Calculated properties

Task: estimate the DFT-r2SCAN result for the neutral Al vacancy (V<sub>Al</sub>) (site 3 of 3) in InAl<sub>3</sub>As<sub>4</sub> (space group No. 156) (32-atom supercell, elemental reference states).
Answer: E<sub>f</sub> 4.22 eV